Simulation summary

At the RPBE//rev-vdW-DF2 level, CH3CNC(ads) → CH2CNC(ads) + H(ads) on the Ru(10-15) surface shows a barrier height from the adsorbed reactant to the transition state of 0.69 eV.